Calculated properties

Li7NbAs4 (C2/c) / DFT (LDA) / calculated band gap 1.4 eV
Bi2S3, isolated sheet, lattice fixed to that of Bi2Se3 / PBE+D3(BJ) / IP 6.5 eV